DFT results

compound  space group  system  functional  surface energy [J/m2]
MnFeHfSi₂ (manganese iron hafnium silicide)  I4̄m2  (100)-oriented surface, t_film = 5.5 Å  SevenNet-l3i5 (machine-learned potential)  2.34